r2SCAN+rVV10 with HSE06 band edges predicts that the hexagonal Ti(0001)/α-GaGeTe(0001) contact (remark: this method failed a lab check: a barrier's change between two metals on one substrate) has an n-type Schottky barrier of 0.416 eV and a p-type Schottky barrier of 0.388 eV.
r2SCAN+rVV10 with HSE06 band edges predicts that Fm-3m Pt(100) on Fm-3m BaS(100) (remark: this method failed a lab check: a barrier's change between two metals on one substrate) has an n-type Schottky barrier of 1.19 eV and a p-type Schottky barrier of 1.88 eV.
r2SCAN+rVV10 with HSE06 band edges gives the hexagonal Zr₅Ge₃(101̄0)/fluorite ThO₂(110) contact, lattice match 2 (remark: this method failed a lab check: a barrier's change between two metals on one substrate) an n-type Schottky barrier of 1.07 eV and a p-type Schottky barrier of 4.96 eV.
r2SCAN+rVV10 with HSE06 band edges gives monolayer PtTe2 on Cu(110) (remark: this method failed a lab check: a barrier's change between two contacts, against spectra) an n-type Schottky barrier of 0.700 eV and a p-type Schottky barrier of -0.0493 eV.
r2SCAN+rVV10 with HSE06 band edges predicts that the bcc Nb(110)/cubic Li₂Se(111) contact (remark: this method failed a lab check: a barrier's change between two metals on one substrate) has an n-type Schottky barrier of 0.927 eV and a p-type Schottky barrier of 2.75 eV.
r2SCAN+rVV10 with HSE06 band edges predicts that the cubic LaPt₂(111)/hexagonal AlN(112̄0) contact (remark: this method failed a lab check: a barrier's change between two metals on one substrate) has an n-type Schottky barrier of 2.92 eV and a p-type Schottky barrier of 2.73 eV.
r2SCAN+rVV10 with HSE06 band edges gives ML WSSe (S side down)/Ca₂N (remark: this method failed a lab check: a barrier's change between two contacts, against spectra) an n-type Schottky barrier of 0.510 eV and a p-type Schottky barrier of 1.42 eV.
r2SCAN+rVV10 with HSE06 band edges gives the fcc Pt(111)/hexagonal GaS(0001) contact, lattice match 2 (remark: this method failed a lab check: a barrier's change between two metals on one substrate) an n-type Schottky barrier of 0.819 eV and a p-type Schottky barrier of 1.46 eV.
r2SCAN+rVV10 with HSE06 band edges predicts that the cubic LuPd(110)/hexagonal AlN(101̄0) contact (remark: this method failed a lab check: a barrier's change between two metals on one substrate) has an n-type Schottky barrier of 2.58 eV and a p-type Schottky barrier of 3.06 eV.
r2SCAN+rVV10 with HSE06 band edges gives P21/m MoTe2(001) on R-3c AlF3(11-20) (remark: this method failed a lab check: a barrier's change between two metals on one substrate) an n-type Schottky barrier of 1.40 eV and a p-type Schottky barrier of 9.35 eV.
r2SCAN+rVV10 with HSE06 band edges predicts that ML phosphorene/Mg(0001) (remark: this method failed a lab check: a barrier's change between two contacts, against spectra) has an n-type Schottky barrier of 0.316 eV and a p-type Schottky barrier of 1.20 eV.
r2SCAN+rVV10 with HSE06 band edges gives the fluorite-type PtIn₂(111)/cubic BeS(111)B contact (remark: this method failed a lab check: a barrier's change between two metals on one substrate) an n-type Schottky barrier of 1.97 eV and a p-type Schottky barrier of 2.11 eV.
r2SCAN+rVV10 with HSE06 band edges predicts that the fcc Pd(100)/cubic KMgF₃(100) contact (remark: this method failed a lab check: a barrier's change between two metals on one substrate) has an n-type Schottky barrier of 4.58 eV and a p-type Schottky barrier of 5.22 eV.
r2SCAN+rVV10 with HSE06 band edges predicts that Fm-3m ZrB12(100) on Pmc21 InGaN2(010) [wurtzite (10-10)] (remark: this method failed a lab check: a barrier's change between two metals on one substrate) has an n-type Schottky barrier of -0.202 eV and a p-type Schottky barrier of 1.80 eV.
r2SCAN+rVV10 with HSE06 band edges predicts that the cubic TaN(100)/monoclinic Sc₂Si₂O₇(010) contact (remark: this method failed a lab check: a barrier's change between two metals on one substrate) has an n-type Schottky barrier of 1.69 eV and a p-type Schottky barrier of 4.70 eV.
r2SCAN+rVV10 with HSE06 band edges gives P63/mmc Ru(0001) on Fm-3m SrTe(100) (remark: this method failed a lab check: a barrier's change between two metals on one substrate) an n-type Schottky barrier of 0.400 eV and a p-type Schottky barrier of 1.80 eV.
r2SCAN+rVV10 with HSE06 band edges gives the hexagonal TaSi₂(101̄1)/monoclinic InTaO₄(010) contact (remark: this method failed a lab check: a barrier's change between two metals on one substrate) an n-type Schottky barrier of 1.24 eV and a p-type Schottky barrier of 4.12 eV.
r2SCAN+rVV10 with HSE06 band edges predicts that Fm-3m Co2FeAl(110) on Fm-3m K2Te(110) (remark: this method failed a lab check: a barrier's change between two metals on one substrate) has an n-type Schottky barrier of 0.494 eV and a p-type Schottky barrier of 2.29 eV.
r2SCAN+rVV10 with HSE06 band edges gives V(110)/La-terminated La₂SiO₅(010) (X1 oxyorthosilicate structure) an n-type Schottky barrier of 1.83 eV.
r2SCAN+rVV10 with HSE06 band edges gives the rhombohedral LiPb(011̄2)/monoclinic Ta₂O₅(100) contact (remark: this method failed a lab check: a barrier's change between two metals on one substrate) an n-type Schottky barrier of 0.269 eV and a p-type Schottky barrier of 4.42 eV.
r2SCAN+rVV10 with HSE06 band edges predicts that the trigonal Ta₂C(101̄0)/cubic BAs(110) contact (remark: this method failed a lab check: a barrier's change between two metals on one substrate) has an n-type Schottky barrier of 1.13 eV and a p-type Schottky barrier of 0.629 eV.
r2SCAN with HSE06 band edges gives Ti3SiC2 on InGaAs2(110) (remark: this method failed a lab check: a barrier's change between two contacts on one III–V crystal; this method failed a lab check: a barrier's change between two nitrides or other such compounds on Si or Ge) an n-type Schottky barrier of -0.240 eV and a p-type Schottky barrier of 0.759 eV.
r2SCAN+rVV10 with HSE06 band edges predicts that the fcc Ag(110)/chalcopyrite CuAlTe₂(110) contact (remark: this method failed a lab check: a barrier's change between two metals on one substrate) has an n-type Schottky barrier of 1.43 eV and a p-type Schottky barrier of 0.682 eV.
r2SCAN+rVV10 with HSE06 band edges gives the trigonal Ti₂O(011̄1)/hexagonal Li₃P(101̄0) contact (remark: this method failed a lab check: a barrier's change between two metals on one substrate) an n-type Schottky barrier of -0.143 eV and a p-type Schottky barrier of 1.43 eV.
r2SCAN+rVV10 with HSE06 band edges predicts that the hexagonal Ta₅N₆(0001)/rosiaite-type PbSb₂O₆(112̄0) contact, lattice match 3 (remark: this method failed a lab check: a barrier's change between two metals on one substrate) has an n-type Schottky barrier of 1.69 eV and a p-type Schottky barrier of 1.52 eV.
r2SCAN+rVV10 with HSE06 band edges gives Fm-3m Au(100) on C2/m Ga2O3(100) (remark: this method failed a lab check: a barrier's change between two metals on one substrate) an n-type Schottky barrier of 0.375 eV and a p-type Schottky barrier of 3.79 eV. When Au on Ga2O3 (β) is measured, the Schottky barrier for electrons is 1.97 eV (single crystal, (010) face, 300 K, inhomogeneous barrier, C-V).
r2SCAN+rVV10 with HSE06 band edges predicts that Re(0001)/HfGeO₄(001) (scheelite structure) has an n-type Schottky barrier of 2.13 eV.
r2SCAN+rVV10 with HSE06 band edges predicts that Ru(0001)/YAlO₃(100) (orthorhombic perovskite structure) has an n-type Schottky barrier of 3.45 eV.
r2SCAN+rVV10 with HSE06 band edges predicts that Fm-3m TiN(100) on R-3m NaN3(11-20) (remark: this method failed a lab check: a barrier's change between two metals on one substrate) has an n-type Schottky barrier of 1.09 eV and a p-type Schottky barrier of 4.14 eV.
r2SCAN+rVV10 with HSE06 band edges predicts that P63/mcm Zr5Ge3(10-10) on Fm-3m LiBr(100) (remark: this method failed a lab check: a barrier's change between two metals on one substrate) has an n-type Schottky barrier of 1.42 eV and a p-type Schottky barrier of 4.71 eV.
r2SCAN+rVV10 with HSE06 band edges predicts that the hexagonal Hf(101̄0)/hexagonal AlN(101̄0) contact (remark: this method failed a lab check: a barrier's change between two metals on one substrate) has an n-type Schottky barrier of 2.65 eV and a p-type Schottky barrier of 3.00 eV.
r2SCAN with HSE06 band edges predicts that the Cd/InAs(100) interface (remark: this method failed a lab check: a barrier's change between two contacts on one III–V crystal; this method failed a lab check: a barrier's change between two nitrides or other such compounds on Si or Ge) has an n-type Schottky barrier of -0.233 eV and a p-type Schottky barrier of 0.483 eV.